Simulation summary

Y6WO12 [R-3], +1.5% biaxial strain in the (11-20) plane; DFT (r2SCAN); strain energy 4.774 meV per atom; ⟨σ_∥⟩ (tension positive) 3.683 GPa